First-principles data

orthorhombic Hf₂NbTiN₂ (Amm2) by PBEsol → calculated band gap Eg 0.00 eV
trigonal Zr₃S₂Se₄ (P3̄m1), biaxially strained by -2% in the (0001) plane by SCAN+rVV10 → calculated band gap Eg 0.26 eV
rhombohedral ordered InSbS₁.₅Te₁.₅ (R3̄m) by HISS+SOC → calculated band gap Eg 0.00 eV
In5N2P2As (R3m), +0.8% biaxial strain in the (0001) plane by TASK → calculated band gap Eg 0.00 eV
orthorhombic CaAg₂GeS₄ (I222), +0.75% uniaxial strain parallel to [100] by GW (G0W0 from HSE06) → calculated band gap Eg 1.60 eV
orthorhombic HfNb₂TaC₄ (Pmmm) by r2SCAN → calculated band gap Eg 0.00 eV
cubic ordered Mg₀.₂₅Cd₀.₇₅O (P4̄3m), +1.5% strain along the [110] axis, no transverse cell relaxation by TPSS → calculated band gap Eg 0.50 eV
tetragonal RbScF₂BrCl (I4/mmm) by DD-RSH-CAM → calculated band gap Eg 8.39 eV
rhombohedral KGdTe₂ (R3̄m), -0.8% uniaxial strain parallel to [0001] by r²SCAN+SOC → calculated band gap Eg 1.01 eV
RuRh3Pt4 (P4/mmm) by r2SCAN → calculated band gap Eg 0.00 eV
triclinic YTiBr₂Cl₄ (P1) by HSE06+D3(BJ) → calculated band gap Eg 2.63 eV
monoclinic ordered HfTa₀.₅Nb₀.₅S₂Se₂ (C2/m) by HSE06+D3(BJ) → calculated band gap Eg 0.00 eV